First-principles data

product complex of the gas-phase silylation Ti(N(CH3)2)2Cl2 + SiH4 → Ti(N(CH3)2)(SiH3)Cl2 + HN(CH3)2, spin multiplicity 1 / ωB97M-V//ωB97X-D3(BJ) (remark: not checked against measurements) / enthalpy relative to the separated reactants at 298 K 30.5 kJ mol⁻¹
SiH4 adsorbed on GaN(0001), with H on three in four of the top Ga atoms, molecular adsorption, coverage 0.95 nm⁻² / RPBE-D3//r2SCAN+rVV10 (remark: not checked against measurements; the slab has an unscreened polarization field) / adsorption energy (negative if bound) -0.51 eV
bare Pt(111), ordered monolayer of the thiol C18H38S (R-SH → RS* + ½ H2, R = octadecyl), 5 molecules per nm², 1 per cell / BEEF-vdW on rev-vdW-DF2 geometries (remark: not checked against measurements) / SAM formation energy per molecule vs the unfunctionalized surface and gas-phase precursor (negative if exothermic) -1.90 eV / bare-substrate work function 5.92 eV
bare Co(0001), surface Co atom (bonded to 9 Co, and to 2 C and Mo of the adsorbate; 0.2 Å above the adsorbate-free surface's top heavy atom) beside intact adsorbed Mo(CO)6, coverage 1.19 per nm² / RPBE ΔSCF on r2SCAN+rVV10 geometries (remark: its lab check passed, but had no case like this; its calibration, in a metal, may not carry over; at best metastable, as a reacted form is lower; about the mean of a spin-split line) / Fermi-referenced Co 2p3/2 XPS binding energy calibrated to a single measured peak 778.21 eV
the gas-phase ligand exchange In(CH3)3 + AlI3 → In(CH3)2I + Al(CH3)I2 / collision theory for hard spheres 5 Å across (remark: not checked against measurements; no saddle was found, and the real rate may be far lower) / log10 of an upper limit on the rate constant (cm³ molecule⁻¹ s⁻¹) at 100 °C in the high-pressure limit -9.7 / log10 of an upper limit on the rate constant (cm³ molecule⁻¹ s⁻¹) at 200 °C in the high-pressure limit -9.6 / log10 of an upper limit on the rate constant (cm³ molecule⁻¹ s⁻¹) at 300 °C in the high-pressure limit -9.6 / log10 of an upper limit on the rate constant (cm³ molecule⁻¹ s⁻¹) at 400 °C in the high-pressure limit -9.6
SiH3SiH2SiH2* → SiH3SiH2* + SiH2* over Ni-terminated δ-Ni2Si (100) (b < a < c) / harmonic transition-state theory on rev-vdW-DF2 (remark: this method missed its lab check on barriers; an adsorbate has partly split; only an estimate, as no saddle converged) / log10 k_fwd (s⁻¹) at 200 °C 6.8 / log10 k_fwd (s⁻¹) at 300 °C 8.0 / log10 k_fwd (s⁻¹) at 400 °C 8.8
clean Ir(111) surface, Cl atom (in Cl2In; bonded to In) of reacted InCl3 (split into Cl2In (on Ir) and Cl (on Ir)), coverage 0.98 × 10¹⁴ cm⁻² / PBEsol ΔSCF on r2SCAN+rVV10 geometries (remark: not checked against measurements; other products may be lower; a charge-transfer final state, so the main line may lie higher) / Cl 2p3/2 binding energy shift relative to Cl bonded to In in gas-phase InCl3 (work function of the adsorbate-free surface added) -2.42 eV
H-terminated Si(111) (one H per surface Si atom), etch step (*Si)3Si• + SF4(g) → (*Si)3SiF + SF3(g) (the dangling bond taking F from SF4), 1.15 nm² slab model / transition-state theory on RPBE//r2SCAN+rVV10 (remark: r2SCAN+rVV10 missed its lab check on barriers; semilocal DFT tends to lower or remove radicals' barriers) / base-10 logarithm of the reaction rate in s⁻¹ per unoccupied site, starting from the gaseous reactant at 1 Torr and 25 °C -8.5 / base-10 logarithm of the reaction rate in s⁻¹ per unoccupied site, starting from the gaseous reactant at 1 Torr and 250 °C -4.1 / base-10 logarithm of the reaction rate in s⁻¹ per unoccupied site, starting from the gaseous reactant at 1 Torr and 600 °C -1.5
clean Ru(0001) surface, reaction SiH2(NEt2)2 → SiH(NEt2)2* + H* (SiH2(NEt2)2 = bis(diethylamino)silane) at a full inhibitor layer of (dimethylamino)trimethylsilane (bound by SiMe3(NMe2) → SiC5H14N* + ½ H2; 1.9 per nm²), slab cell with a surface area of 1.57 nm² / rev-vdW-DF2//r2SCAN+rVV10 (remark: not checked against measurements; the inhibitors move aside, over an unknown barrier; the top may be a constrained point on the way into the layer) / transition-state energy relative to the separated reactants 0.22 eV
t-HfO2:Nd (P42/nmc) with 6.25% Nd on the cation sublattice and 1.56% charge-compensating V_O on the O sublattice, -2% biaxial strain relative to the polar phase's (001) plane, lowest-energy orientation for this phase, one Hf30Nd2O63 SQS cell / DFT (PBEsol) (remark: not checked against measurements; the tetragonal cell is distorted, and is tetragonal only on average) / mean high-frequency relative permittivity 5.13
2H-WS2 (P63/mmc) with Nb on 2% of the W sites (3.7×10²⁰ cm⁻³), bulk layered crystal, periodic array of neutral dopants, at the undoped r2SCAN+rVV10 lattice, no spin-orbit coupling / r2SCAN on r2SCAN+rVV10 geometries (remark: not checked against measurements) / number of free holes contributed by each dopant atom 1
aqueous cleavage of the Ge-Si bond of GeH-Si at a corner of a ten-atom cage cut from silicon and capped with H, as on a (111) face, with Si elsewhere (a cluster model of SiGe) by water, direct pathway with no adduct intermediate, in pure water, 3 extra water molecules treated explicitly / ωB97M-V/SMD//B3LYP-D4 (remark: this method missed its lab check; ωB97M-V's barriers for Ge and SiGe are far above those from measured etch rates) / gas-phase electronic component of the free-energy barrier at 25 °C 175.2 kJ mol⁻¹ / implicit solvation term in ΔG‡ (25 °C) -23.7 kJ mol⁻¹ / contribution of the zero-point energy change to the free energy of activation at 25 °C 1.0 kJ mol⁻¹ / thermal enthalpy contribution to the Gibbs free energy of activation at 25 °C 1.5 kJ mol⁻¹ / ΔG‡ − ΔH‡ at 25 °C (entropic term, −TΔS‡) 41.3 kJ mol⁻¹
wurtzite GaN doped with 8.33% La on the cation sites, (0001) film, ε_xx = ε_yy = -1%, single SQS cell (Ga44La4N48) / r2SCAN+rVV10 / cell volume per cation 23.65 Å³ / lattice constant ratio (c/a) 1.642 / average internal parameter u 0.3758 / mean of the two in-plane normal stresses (positive in tension) -3.8 GPa
Al_6 on one layer of hexagonal BN (h-BN), most stable isomer not lying flat on the surface / r2SCAN+rVV10 / shortest intracluster Al–Al distance 2.55 Å / shortest bond length to surface N 3.42 Å / Bader charge transfer from the cluster to the support (positive when the cluster loses electrons) 0.07 e / net Hirshfeld spin moment of the cluster 0.1 Bohr magnetons / cluster–substrate binding energy excluding the relaxation of the detached cluster (positive = bound) 0.51 eV
HfO2/SiO2 on Si(001), O atom (bonded to 1 Si at 1.61 Å and 1 Hf at 1.89 Å with an angle of 133°; 1.8 Å into the amorphous HfO2 from the SiO2/HfO2 interface nearest the channel's lower face) in a stack / r2SCAN ΔSCF on HSE06 geometries (remark: atoms' shifts narrowly missed their lab check; one small model of the interface; includes this model's interface dipole) / O 1s XPS chemical shift referenced to the mean line in the interior of the amorphous SiO2 above the channel -0.73 eV
tetragonal (P42/nmc) HfO2 with Y on 3.12% of the cation sites and Nb on 3.12% of the cation sites, stress-free, one quasi-random Hf30YNbO64 cell / HSE06 on r2SCAN+rVV10 geometries (remark: not checked against measurements) / calculated bandgap (counting any defect levels) 4.97 eV